We ran transition-state theory on rev-vdW-DF2//r2SCAN+rVV10 on H2 adsorbed on amorphous Ta2O5 with 4.7 OH groups per square nanometer and the Mo(CO)5 adsorbate left when Mo(CO)6 reacts and CO leaves (1.27 nm² surface unit cell, gas-phase pressure of 10 Pa) (remark: not checked against measurements; one patch of a glass that a learned potential made; the slab has a lower form) and found that its log10(θ) at adsorption-desorption equilibrium for the intact molecule, 250 °C, reactions ignored is -7.4.
When the surface reaction HCHO_ads → CH2_ads + O_ads on NiSi(010) terminated by both Ni and Si atoms (axis convention b < a < c) is calculated with RPBE//rev-vdW-DF2, the transition-state energy relative to the adsorbed reactant is 1.43 eV and the apparent activation energy relative to the gas-phase reactant is -0.27 eV.
When a Cl atom (in Cl3Ti; bonded to Ti) of reacted TiCl4 (split into Cl3Ti (on O and Ru) and Cl (on Ru)) on (0001) face of ruthenium with 25% of its hcp hollows filled by oxygen in a 2×2 superstructure (coverage = 0.99/nm2) is calculated with r2SCAN+rVV10 (remark: other products may be lower), the interatomic distance between bonded Cl and Ti atoms is 2.21 Å and the height above the topmost non-hydrogen atom of the adsorbate-free surface is 3.6 Å.
When a two-atom system of uncharged Be and Rb in free space (lowest-energy state found, ratio of the interatomic potential to the unscreened nuclear repulsion) is calculated with scalar-relativistic r2SCAN (remark: not checked against measurements), the screening function at r = 2.4 Å is 0.000882, the screening function at r = 2.6 Å is 0.000481, the screening function at r = 2.8 Å is 0.000107 and the screening function at r = 3 Å is -0.000224.
When an In atom (neighbours O at 2.02, 2.05, 2.23, 2.29, 2.33 and 2.60 Å; nearest metal Ga at 3.24 Å; 2.66 Å from the defect) at interstitial H (charge +1; as a hydroxyl; nearest metals Ga at 2.5 Å, In at 2.7 Å, Zn at 2.7 Å, In at 2.9 Å and Ga at 2.9 Å) in amorphous phase of In-Ga-Zn-O with 1:2:1 cation stoichiometry is calculated with r2SCAN ΔSCF (remark: not checked against measurements; a learned potential made the glass; without the cell's charged background, about 0.2 eV higher per unit of positive charge), the In 3d chemical shift in binding energy, referenced to the average of all In sites in the defect-free film is 0.32 eV.
When tricarbonyl(trimethylenemethane)ruthenium adsorbed on a full inhibitor layer of aniline (bound by aniline + OH* → C6H6N* + H2O; 2.7 per nm²) on a-TiO2 (4.1 OH/nm²) (1.46 nm² surface unit cell, gas-phase pressure of 10 Pa) is calculated with transition-state theory on r2SCAN+rVV10 (remark: not checked against measurements; one patch of a glass that a learned potential made; with estimated vibrations), the log10(θ) at adsorption-desorption equilibrium for the intact molecule, 250 °C, reactions ignored is -5.6.
When the vapor-phase ligand metathesis of ScBr3 with Zn(C2H5)2 giving Sc(C2H5)Br2 and Zn(C2H5)Br is calculated with ωB97M-V//ωB97X-D3(BJ) (remark: not checked against measurements), the ΔH_r(T = 298 K) is 14.6 kJ/mol, the Gibbs free energy change for the reaction at 100 °C and 1 bar is 10.5 kJ/mol, the Gibbs free energy change for the reaction at 200 °C and 1 bar is 9.2 kJ/mol, the Gibbs free energy change for the reaction at 300 °C and 1 bar is 7.9 kJ/mol and the Gibbs free energy change for the reaction at 400 °C and 1 bar is 6.6 kJ/mol.
We ran HSE06 on r2SCAN geometries on an O vacancy (charge +1; the missing O was bonded to 1 In and 2 Ga; nearest metals Ga at 2.1 Å, Ga at 2.5 Å, In at 2.6 Å, In at 3.3 Å and Ga at 3.3 Å) in amorphous In-Ga oxide (In:Ga = 2:1) (remark: not checked against measurements; a learned potential made the glass; it may ionize in a larger cell; this form is never the stable one in HSE06) and found that its overall ESR hyperfine broadening from In, Ga and H nuclei (standard deviation σ) is 105.7 mT, its overall ESR hyperfine broadening from In, Ga and H nuclei (standard deviation σ, single dominant nucleus excluded) is 48.8 mT and its participation ratio (PR) of the spin density as a fraction of a roughly 180-atom cell is 0.032.
We ran PBEsol on tetragonal (P42/nmc) ZrO2:Yb with Yb at a cation-site fraction of 18.8% and compensating V_O at an O-site fraction of 4.69% (0 GPa, Zr26Yb6O61 quasirandom supercell, single configuration) (remark: not checked against measurements; nearer to cubic than to tetragonal) and found that its mean optical dielectric constant is 5.31.
We ran PBEsol on the band of the Si-O stretch of OH bonded to Si (the higher in wavenumber of 2 such; one mode per cell) on α-quartz SiO2(0001) with 9.7 geminal silanols per nm² (1.4 nm² cell) (remark: such values missed their lab check in r2SCAN+rVV10) and found that its harmonic frequency is 937 1/cm.
When the gas-phase ligand exchange WF6 + AlCl3 → WClF5 + AlCl2F is calculated with CCSD(T)//ωB97X-D3(BJ) (remark: not checked against measurements; a lower saddle may exist; its basis overbinds saddles with such heavy atoms, so the barrier is probably too low), the enthalpy of the singlet transition state for step 1 of 2 relative to the separated reactants at 298 K is 5.6 kJ/mol.
When Rh (Fm-3m) (in shear on (001) along [100], other stresses relaxed) is calculated with r²SCAN, the interatomic distance of the Rh-Rh neighbours stretched most by the load at 0% strain in shear is 2.687 Å, the interatomic distance of the Rh-Rh neighbours stretched most by the load at 1.4% strain in shear is 2.707 Å, the interatomic distance of the Rh-Rh neighbours stretched most by the load at 3.5% strain in shear is 2.738 Å, the interatomic distance of the Rh-Rh neighbours stretched most by the load at 7% strain in shear is 2.796 Å, the interatomic distance of the Rh-Rh neighbours stretched most by the load at 10.5% strain in shear is 2.865 Å and the interatomic distance of the Rh-Rh neighbours stretched most by the load at 12.2% strain in shear is 2.903 Å.
When Y11Ni4In9 (Cmmm) (crystal structure from r2SCAN, cell edges c, a, b in order of increasing length) is calculated with r2SCAN + Boltzmann transport with a constant relaxation time (remark: this method missed its lab check on Hall coefficients for a constant mean free path; the mean Hall coefficient's sign depends on the scattering that is assumed; so anisotropic that a polycrystal's value can lie far from the mean), the ordinary low-field Hall coefficient R_H for B ∥ a at 295 K (negative for electrons) is -3.84 ×10⁻¹⁰ m³/C, the ordinary Hall effect (OHE) coefficient in a weak b-axis magnetic field at 295 K (negative for electrons) is -4.73 ×10⁻¹⁰ m³/C, the low-field ordinary R_H (295 K, H ∥ c) is 5.75 ×10⁻¹⁰ m³/C and the low-field ordinary Hall constant at 295 K, averaged over field directions (positive if hole-like) is -0.941 ×10⁻¹⁰ m³/C.
When a two-atom system of uncharged C and Ar in free space (vs. E_cm, classical scattering on the repulsive part of V(r), lowest state found) is calculated with scalar-relativistic Hartree-Fock (remark: not checked against measurements), the diffusion cross section at 100 eV is 2.10 Å², the diffusion cross section at 300 eV is 1.12 Å², the diffusion cross section at 1000 eV is 0.442 Å² and the diffusion cross section at 3000 eV is 0.169 Å².
We ran detailed balance with unit sticking on optB88-vdW//rev-vdW-DF2 on AlH(CH3)Cl(ads) on IrAl(110) with Al/Ir termination (remark: the same calculation in rev-vdW-DF2 missed its lab check on binding energies; a bond is so stretched that an adsorbate may be little more than its pieces) and found that its log10(k_d/s⁻¹) for desorption at 200 °C is -13.4, its log10(k_d/s⁻¹) for desorption at 300 °C is -8.1 and its log10(k_d/s⁻¹) for desorption at 400 °C is -4.4.
When the gas-phase reaction MoCl3(OH)2 → MoCl2(OH)2 + Cl is calculated with ωB97M(2)//PBE0-D3(BJ), the bond dissociation energy at 298 K (as an enthalpy) is 247.9 kJ/mol.
When polar orthorhombic (space group No. 29) HfO2 co-substituted with Y (3.12% of cation sites) and Sc (3.12% of cation sites) plus compensating O-site vacancies (1.56% of O sites) (fully relaxed, one Hf30YScO63 SQS, lowest unconstrained polarization switching pathway found for 32 f.u.) is calculated with PBEsol (remark: not checked against measurements), the switching barrier E_b is 50.5 meV per formula unit.
When a free-standing (110) film of 7 cation layers cut from zinc blende (F-43m) AlN (Miller indices referred to a 4.4 × 4.4 × 4.4 Å cell, clean surface) is calculated with r2SCAN+rVV10 (remark: not checked against measurements; the k-mesh can miss a band edge), the average ionization potential of the two surfaces is 5.78 eV, the mean electron affinity of the two faces is 2.72 eV and the calculated energy gap (counting any surface states) is 3.1 eV.
We ran transition-state theory on r2SCAN+rVV10 on the reaction Hf(OiPr)4 → C12H27HfO4* + H* (by C-H scission; Hf(OiPr)4 = tetraisopropoxohafnium) on bare W(110) (1.48 nm² cell, gas at 10 Pa) (remark: this method missed its lab check on sticking probabilities; with estimated vibrations) and found that its log10 of the net rate per site in s⁻¹ at 150 °C, ignoring competing reactions is 4.1, its log10 of the net rate per site in s⁻¹ at 250 °C, ignoring competing reactions is 4.1, its log10 of the net rate per site in s⁻¹ at 350 °C, ignoring competing reactions is 4.0 and its log10 of the net rate per site in s⁻¹ at 450 °C, ignoring competing reactions is 4.0.
When a substrate-free ZrO2 film with a thickness of 8 cation layers, cut parallel to the (110) plane of the polar Pca21 crystal (polarization along c, HF adsorbed on both sides, 3 per side per 37 Å² surface cell) is calculated with r2SCAN+rVV10 (remark: not checked against measurements), the average bond length d_avg between surface OH and its 3 coordinating cations is 2.29 Å, the avg. OH Bader charge (at the surface, bound to 3 cations) is -0.68 e, the average M–H2O bond length for surface H2O coordinated to 1 cation is 2.25 Å and the mean Bader charge q_B of surface H2O ligands bound to 1 metal centre is 0.05 e.
We ran RPBE on silicon dangling bond backed by one germanium, one oxygen and one silicon atom near the interface of HfO2/SiO2 on Si0.75Ge0.25(001) strained to the silicon lattice (0.6 Å into the Si0.75Ge0.25 from interface 1, the upper (001) face of Si0.75Ge0.25 against SiO2, total charge 0, reaction: Si-H + H2O → Si-OH + H2) (remark: one path at one site in one model; the products have a lower arrangement; not checked against measurements) and found that its final-state energy minus the summed energies of the separate neutral passivated site and gas-phase H2O molecule is 0.89 eV.
We ran HSE06 on a Ge•(Si₂Ge) dangling bond near the relaxed Si0.25Ge0.75(001)/SiO2 boundary (located in Si0.25Ge0.75, interface 1 at a distance of 1.4 Å) (remark: one site in one model; one charge is only metastable; this method failed its lab check on Si and SiC) and found that its defect level above the Si0.25Ge0.75 VBM for a change of charge from +1 to 0 with atoms frozen in the initial-state geometry is 0.23 eV, its lattice relaxation energy following the vertical +1 → 0 transition is 0.27 eV, its defect level above the Si0.25Ge0.75 VBM for a change of charge from 0 to +1 with atoms frozen in the initial-state geometry is -0.37 eV, its lattice relaxation energy following the vertical 0 → +1 transition is 0.33 eV and its configuration coordinate displacement ΔQ for the +1/0 transition is 3.9 amu^½ Å.
We ran HSE06 on an O vacancy in a stack of monoclinic HfO2(010) between TiN(001) electrodes (4.3 Å from the electrode's outer plane at interface 1, in the monoclinic HfO2, at a site bonded to 3 Hf, 9.4×10¹³ per cm²) (remark: one site in one model; not checked against measurements) and found that its defect formation energy at the electrode Fermi level, referenced to O2 molecules is 5.98 eV, its energy of O uptake by the electrode from this site onto an interior N site, the N relocating towards or into the interface (negative when downhill) is 6.35 eV, its energy change on transferring O from this site to a pre-existing N vacancy in the gate metal (negative if favorable) is 1.97 eV and its O transfer energy from this site to the nearer interface (negative = favourable) is 0.13 eV.
When the reaction AlH(PH3)(g) + e⁻ → Al(PH3)⁺(g) + H(g) + 2e⁻ is calculated with r2SCAN-D4//ωB97X-D3(BJ) (remark: not checked against measurements), the thermochemical threshold at 0 K is 8.48 eV.
We ran harmonic transition-state theory on rev-vdW-DF2 on Pt(111): cyclo[C(CH3)CH2CH2CH2CH]* → cyclo[C(CH3)CH2CH2CHCH]* + H* (remark: this method missed its lab check on barriers) and found that its base-10 logarithm of the forward reaction rate constant in s⁻¹ at 200 °C is 7.2, its base-10 logarithm of the forward reaction rate constant in s⁻¹ at 300 °C is 8.3, its base-10 logarithm of the forward reaction rate constant in s⁻¹ at 400 °C is 9.0, its log10 of the backward rate constant in site⁻¹ s⁻¹ at 300 °C and unit coverages is 4.7 and its log10 of the reactive uptake coefficient per gas-surface collision at T = 300 °C is 0.0.
When gaseous W(NH2) (name: amidotungsten) is calculated with CCSD(T)//ωB97X-D3(BJ) (remark: not checked against measurements), the E(neutral) − E(anion) at the anion's equilibrium geometry is 1.03 eV.
When the reaction imidazole → N2C3H3* + H* (by N-H scission) on a-HfO2 (6.7 OH/nm²) (1.19 nm² surface unit cell, gas-phase pressure of 10 Pa) is calculated with transition-state theory on HSE06-D3(BJ)//r2SCAN+rVV10 (remark: r2SCAN+rVV10 missed its lab check on sticking probabilities; one patch of a glass that a learned potential made; with estimated vibrations), the log10[k(250 °C)/s⁻¹] for the adsorbed precursor state reacting is 7.2.
When the gas-phase dissociative ionization e⁻ + MoO2Cl(NMe2) → MoOCl(NMe2) + O⁺ + 2 e⁻ is calculated with PBE0-D3(BJ)//ωB97X-D3(BJ) (remark: not checked against measurements; a ground state's spin is unsure), the thermochemical threshold at 0 K is 20.18 eV.
When the reaction 8 Al(CH3CH(CH2)CH3)3(g) + RuCl2(CO)3(g) → RuAl6(s) + 2 AlCl(g) + 12 CH3CH(CH3)CH3(g) + 12 CH3C(CH2)CH3(g) + 3 CO(g) is calculated with optB88-vdW//rev-vdW-DF2 (remark: this method missed its lab check, putting depositions too far uphill), the E_elec(products) − E_elec(reactants) is 1.75 eV, the Gibbs free energy change at 200 °C for gaseous reactants and products each at 1 bar is -13.34 eV, the Gibbs free energy change at 300 °C for gaseous reactants and products each at 1 bar is -16.29 eV and the Gibbs free energy change at 400 °C for gaseous reactants and products each at 1 bar is -19.19 eV.
When the transition state for H diffusion into Cu(100) (θ_H = 1.7 atoms/nm², between the lowest energy minima in the depth ranges 0–2.15 Å and 2.15–4.3 Å) is calculated with rev-vdW-DF2, the vertical position of H above the clean surface's outermost atoms is -2.24 Å, the closest hydrogen–copper contact distance is 1.61 Å and the Bader charge on H is -0.21 e.
When the second transition state in the aqueous cleavage of the Si-C bond of Si(CH2SiH3)(OH)2-CH2SiH3 (a cluster model of SiC or SiCO) by F⁻ (3 further explicit waters, etchant at 1 mol/L, associative path; at this point: Si-C breaks and H transfer) is calculated with B3LYP-D4/C-PCM, the length of the Si–C bond to the leaving group is 2.780 Å and the absolute value of the imaginary frequency is 276 1/cm.
When the silicon–hydrogen complex (Si_Al–H_i) in theta-aluminum(III) oxide (most favourable atomic arrangement for each defect charge) is calculated with HSE06 (remark: not checked against measurements), the formation energy change ΔE_form of the defect in charge state 0 for a -1.5% hydrostatic change in cell volume is 25 meV, the formation energy change ΔE_form of the defect in charge state 0 for a +1.5% hydrostatic change in cell volume is -22 meV, the formation enthalpy change of the defect in charge state 0 with -2% equibiaxial strain in the (001) plane is -9 meV, the formation enthalpy change of the defect in charge state 0 with +2% equibiaxial strain in the (001) plane is 37 meV, the ΔE^f (q = 0, σ ∥ [100], ε = -1%) is 49 meV and the ΔE^f (q = 0, σ ∥ [100], ε = +1%) is -43 meV.